Simulation summary

At the HSE06 level, Ho vacancy in HoPdBi (F-43m) (remark: 4f levels left out) shows a (0/-1) defect level above the top of the valence band of 0.00 eV, a (0/-1) defect level below the bottom of the conduction band of 0.14 eV, a (-1/-2) defect level above the top of the valence band of 0.03 eV, a (-1/-2) defect level below the bottom of the conduction band of 0.11 eV, a (-2/-3) defect level above the top of the valence band of 0.07 eV and a (-2/-3) defect level below the bottom of the conduction band of 0.07 eV.
At the r2SCAN level, the (100) surface plane of Cs₃HSe₂O₈ (No. 11) (outermost layer 2 Cs, subsurface 2 O) shows a surface energy γ of 0.15 J m-2.
According to r2SCAN, the neutral vanadium vacancy in VTa₉O₂₅ (No. 82) (vanadium-rich environment) has a defect formation energy without geometry optimisation of 17.13 eV and a variation of the total magnetic moment of 1 Bohr magnetons.
At the HSE06 level, the vacancy-B pair (V_Si–B_Si) in zinc-blende Si₀.₅Ge₀.₅ (ordered alloy phase) (remark: B_Si–v_Si(+1) can rearrange into a lower defect; B_Si–v_Si can rearrange into a lower defect; B_Si(-1) can rearrange into a lower defect) shows an association energy for B_Si⁻¹ + V_Si⁺¹ + h⁺ ⇌ (B_Si–V_Si)⁺¹ (isolated defects minus complex) of 0.60 eV.
According to r2SCAN with HSE06 band edges, C on N's site in Al17O21N3 (P1) (site 1a at 0.48 0.24 0.51) has a number of unpaired spins in charge state +3 of 0.00, a number of unpaired spins in charge state +2 of 1, a number of unpaired spins in charge state +1 of 0.00, a number of unpaired spins in charge state 0 of 1 and a number of unpaired spins in charge state -1 of 0.00.
At the r2SCAN level, the (100) surface of Zn2SiO5 (Imm2) (ending in 2 Zn over 2 O) shows a calculated surface band gap of 2.72 eV.
At the DD-RSH-CAM level, Cl vacancy in Pb(OH)Cl (C2/m) (remark: further charges may be stable) shows a (+1/-1) defect level above the top of the valence band of 3.95 eV and a (+1/-1) defect level below the bottom of the conduction band of 0.66 eV.
At the r2SCAN level, a random alloy of Sc₀.₅Y₀.₅Se (No. 225) shows a heat of mixing of 15.8 meV per atom, an alloy interaction parameter of 0.127 eV per shared site, a crystallographic density Dx of 5.46 g/cc and an excess volume relative to Vegard's law of 0.5 %.